{"formula": "Bi2O2(C4O4)", "sg": "C2/m", "xc": "HSE06", "computed single-layer band gap [eV]": 4.14}